{"compound": "low-cristobalite SiO2(101) carrying 4.9 Si-H moieties per nm²", "system": "reaction Si-H* + SiMe3(NMe2) → Si-NMe2* + SiHMe3 (SiMe3(NMe2) = (dimethylamino)trimethylsilane), 1.63 nm² periodic slab, gas held at 10 Pa", "method": "transition-state theory on HSE06-D3(BJ)//r²SCAN+rVV10", "remark": "not checked against measurements", "log10 k in s⁻¹ for the product desorption step at 250 °C": 12.7}